{"formula": "MnPd12Au3", "sg": "P4/mmm", "xc": "r²SCAN", "ΔE_f [eV/atom]": -0.14}
{"formula": "Y4RhPd2", "sg": "R-3m", "xc": "r²SCAN", "ΔE_f [eV/atom]": -0.74}
{"formula": "Cs2Mg(SCN)4·2H2O", "sg": "C2/c", "xc": "r2SCAN+rVV10", "ΔE_f [eV/atom]": -0.68}
{"formula": "KCu2Sc3Se6", "sg": "C2/m", "xc": "r²SCAN", "ΔE_f [eV/atom]": -1.48}
{"formula": "Cs3Ta2Ni3S8", "sg": "C2", "xc": "r2SCAN+rVV10", "ΔE_f [eV/atom]": -1.12}
{"formula": "Mg3Ag6Al2", "sg": "P-1", "xc": "r²SCAN", "ΔE_f [eV/atom]": -0.09}
{"formula": "LaHI2", "sg": "R3m", "xc": "r2SCAN+rVV10", "ΔE_f [eV/atom]": -1.51}
{"formula": "francium bromide", "sg": "Fm-3m", "xc": "r2SCAN+rVV10", "ΔE_f [eV/atom]": -1.94}
{"formula": "Rb4CuAuP2", "sg": "C2/m", "xc": "r2SCAN+rVV10", "ΔE_f [eV/atom]": -0.48}
{"formula": "Dy4Zn5Ge6", "sg": "Cmc21", "xc": "r²SCAN", "ΔE_f [eV/atom]": -0.65}
{"formula": "silicon", "sg": "Pbam", "xc": "r²SCAN", "ΔE_f [eV/atom]": 0.07}
{"formula": "Re4Al11", "sg": "P-1", "xc": "r²SCAN", "ΔE_f [eV/atom]": -0.37}
{"formula": "K4AgNp3O12", "sg": "Im-3m", "xc": "r2SCAN+U", "ΔE_f [eV/atom]": -2.49}
{"formula": "Hf3Te4", "sg": "P63/m", "xc": "r2SCAN+rVV10", "ΔE_f [eV/atom]": -0.87}
{"formula": "Ag2TeSe", "sg": "Cm", "xc": "r2SCAN+rVV10", "ΔE_f [eV/atom]": 0.01}
{"formula": "Zr3NiPdAuAl3", "sg": "P-6", "xc": "r²SCAN", "ΔE_f [eV/atom]": -0.73}
{"formula": "Hf4CrZn3", "sg": "P4/mmm", "xc": "r²SCAN", "ΔE_f [eV/atom]": -0.15}
{"formula": "Y4Ni2Ru", "sg": "C2/m", "xc": "r²SCAN", "ΔE_f [eV/atom]": -0.26}
{"formula": "Cs2PdBr3F", "sg": "Amm2", "xc": "r2SCAN+rVV10", "ΔE_f [eV/atom]": -1.62}
{"formula": "La2Pd4BiAs3", "sg": "P-4m2", "xc": "r²SCAN", "ΔE_f [eV/atom]": -0.91}
{"formula": "Ca2CrTaO6", "sg": "I4/m", "xc": "r2SCAN+U", "ΔE_f [eV/atom]": -3.18}
{"formula": "C4H14Cl4HgN2", "sg": "P21/c", "xc": "r2SCAN+rVV10", "ΔE_f [eV/atom]": -0.47}
{"formula": "YCu5In7", "sg": "Imm2", "xc": "r²SCAN", "ΔE_f [eV/atom]": -0.14}
{"formula": "CsH2PO4", "sg": "P21/c", "xc": "r²SCAN", "ΔE_f [eV/atom]": -1.96, "experiment": "CsH2PO4 (P21/m): formation enthalpy -374 kcal/mol (298 K)"}
{"formula": "Li2Tl2PaSe4", "sg": "C2/m", "xc": "r2SCAN+rVV10", "ΔE_f [eV/atom]": -1.18}
{"formula": "Ta3RuAl2C", "sg": "Fd-3m", "xc": "r²SCAN", "ΔE_f [eV/atom]": -0.71}
{"formula": "YRh5", "sg": "P6/mmm", "xc": "r²SCAN", "ΔE_f [eV/atom]": -0.32}
{"formula": "NpH2Br6", "sg": "Pnnm", "xc": "r2SCAN+rVV10", "ΔE_f [eV/atom]": -0.98}
{"formula": "Hf6NiGe2", "sg": "P-62m", "xc": "r²SCAN", "ΔE_f [eV/atom]": -0.56}
{"formula": "Y2NiRuZn", "sg": "Imm2", "xc": "r²SCAN", "ΔE_f [eV/atom]": -0.42}
{"formula": "V4RuGa", "sg": "P4/mmm", "xc": "r²SCAN", "ΔE_f [eV/atom]": -0.28}
{"formula": "Tl3YU2Te6", "sg": "C2/m", "xc": "r2SCAN+rVV10", "ΔE_f [eV/atom]": -0.97}